Simulation summary

With r2SCAN + spin-orbit coupling + Boltzmann transport with a constant mean free path, we obtain for pyrite-type PtBi2 in Pa-3 (r2SCAN structure) (remark: not checked against measurements; without dispersion, so weakly bound layers or chains may lie too far apart) a relative resistivity change in a transverse magnetic field (orbital effect, averaged over three axes, B times mean free path of 100 T nm) of 4.0 %, a relative resistivity change in a transverse magnetic field (orbital effect, averaged over three axes, B times mean free path of 1000 T nm) of 180 %, a longitudinal orbital MR ratio [ρ(B) − ρ(0)]/ρ(0) at Bℓ = 100 T nm, three-axis mean of 1.2 % and a longitudinal orbital MR ratio [ρ(B) − ρ(0)]/ρ(0) at Bℓ = 1000 T nm, three-axis mean of 15 %.
With harmonic transition-state theory on RPBE//rev-vdW-DF2, we obtain for *SiI₄ → *SiI₃ + *I on TaSi₂(10-12) (Si-terminated) (remark: it probably has a faster way to split) a reactive sticking coefficient at 300 °C (log10) of -9.0.